According to transition-state theory on optB88-vdW//r2SCAN+rVV10, tris(tert-butoxy)(hydroxy)silane adsorbed on methylated amorphous SiO2 (a model of SiOCH), with 2.8 Si-CH3 and 1.4 OH per nm² (1.45 nm² cell) (remark: not checked against measurements; one patch of a glass that a learned potential made; the slab may have a lower form) has an E$_{a}$(molecular desorption, 250 °C) in the Arrhenius rate law of 1.27 eV, a log10 of the first-order rate constant for molecular desorption in s⁻¹ at 150 °C of 4.8, a log10 of the first-order rate constant for molecular desorption in s⁻¹ at 250 °C of 7.7, a log10 of the first-order rate constant for molecular desorption in s⁻¹ at 350 °C of 9.7 and a log10 of the first-order rate constant for molecular desorption in s⁻¹ at 450 °C of 11.1.